Compound, Symmetry, Method, Result
AgInSn, Cm, r²SCAN, unscreened free-electron (Drude) plasma energy 5.48 eV; lowest bare plasma energy over all polarisations 4.27 eV; lowest plasmon energy 11.62 eV; LSPR quality factor −ε′/ε″ (λ = 633 nm) 0.80; solar energy absorption of an opaque layer 25 %; visible light transmittance of a 10 nm film 15 %
TiNb2Rh, P4mm, r²SCAN, unscreened free-electron (Drude) plasma energy 4.77 eV; lowest bare plasma energy over all polarisations 3.75 eV; lowest plasmon energy 11.17 eV; LSPR quality factor −ε′/ε″ (λ = 633 nm) 0.34; solar energy absorption of an opaque layer 34 %; visible light transmittance of a 10 nm film 20 %
AcTcPO, P4/nmm, r²SCAN, unscreened free-electron (Drude) plasma energy 3.47 eV; lowest bare plasma energy over all polarisations 0.36 eV; lowest plasmon energy 15.76 eV; solar energy absorption of an opaque layer 63 %; visible light transmittance of a 10 nm film 59 %; hyperbolic window width 0.60 eV
AlGaAu₂Ca, P4/nmm, r²SCAN, unscreened free-electron (Drude) plasma energy 5.42 eV; lowest bare plasma energy over all polarisations 2.98 eV; lowest plasmon energy 11.24 eV; LSPR quality factor −ε′/ε″ (λ = 633 nm) 1.2; solar energy absorption of an opaque layer 26 %; visible light transmittance of a 10 nm film 29 %
MoWY₂C₃, Cm, r²SCAN, unscreened free-electron (Drude) plasma energy 2.65 eV; lowest bare plasma energy over all polarisations 2.15 eV; lowest plasmon energy 18.01 eV; solar energy absorption of an opaque layer 52 %; visible light transmittance of a 10 nm film 34 %; hyperbolic window width 0.00 eV
Zn₅PdCa₂, Cmcm, r²SCAN, unscreened free-electron (Drude) plasma energy 4.32 eV; lowest bare plasma energy over all polarisations 3.92 eV; lowest plasmon energy 10.60 eV; LSPR quality factor −ε′/ε″ (λ = 633 nm) 1.0; solar energy absorption of an opaque layer 26 %; visible light transmittance of a 10 nm film 27 %
Co₃Fe₂, C2/m, r²SCAN, unscreened free-electron (Drude) plasma energy 7.31 eV; lowest bare plasma energy over all polarisations 7.21 eV; lowest plasmon energy 6.88 eV; LSPR quality factor −ε′/ε″ (λ = 633 nm) 0.22; solar energy absorption of an opaque layer 34 %; visible light transmittance of a 10 nm film 26 %
Ru₂PrP₂, I4/mmm, r²SCAN, unscreened free-electron (Drude) plasma energy 4.79 eV; lowest bare plasma energy over all polarisations 4.09 eV; lowest plasmon energy 18.97 eV; solar energy absorption of an opaque layer 50 %; visible light transmittance of a 10 nm film 32 %; hyperbolic window width 0.00 eV
PtIrHf₂, Cmcm, r²SCAN, unscreened free-electron (Drude) plasma energy 4.01 eV; lowest bare plasma energy over all polarisations 1.93 eV; lowest plasmon energy 14.57 eV; solar energy absorption of an opaque layer 46 %; visible light transmittance of a 10 nm film 25 %; hyperbolic window width 0.00 eV
In₃PtPd₂Sc₃, P-62m, r²SCAN, unscreened free-electron (Drude) plasma energy 3.52 eV; lowest bare plasma energy over all polarisations 2.89 eV; lowest plasmon energy 11.62 eV; LSPR quality factor −ε′/ε″ (λ = 633 nm) 0.18; solar energy absorption of an opaque layer 44 %; visible light transmittance of a 10 nm film 27 %
Mg2NiPd, Fm-3m, r²SCAN, unscreened free-electron (Drude) plasma energy 6.62 eV; lowest plasmon energy 13.62 eV; LSPR quality factor −ε′/ε″ (λ = 633 nm) 0.58; solar energy absorption of an opaque layer 30 %; visible light transmittance of a 10 nm film 33 %; ⟨ε2^inter⟩ (800–2500 nm) 19
CuGaAl4, I41/amd, r²SCAN, unscreened free-electron (Drude) plasma energy 5.84 eV; lowest bare plasma energy over all polarisations 5.58 eV; lowest plasmon energy 15.23 eV; solar energy absorption of an opaque layer 38 %; visible light transmittance of a 10 nm film 8 %; hyperbolic window width 0.00 eV